[r²SCAN+U] MnGeO4 in I41md: G-modulus = 141 GPa, Young's modulus of elasticity = 356 GPa